low-density a-InGaZnO₄ (ρ = 5.24 g/cm³), 24 Ga atoms, pristine structure from quench run 7 by LAK on r²SCAN geometries (remark: such values missed their lab check; a learned potential made the glass) → overall mean magnitude of the ⁷¹Ga NMR quadrupolar coupling C_Q 17.5 MHz, ⁷¹Ga QCC C_Q (mean magnitude over the 22 atoms with oxygen coordination number 4) 17.6 MHz